{"compound": "Ti₃W₅O₁₆", "space_group": "P1", "method": "DFT (r2SCAN)", "average bond length from W to its 7 closest atoms [angstrom]": 2.064}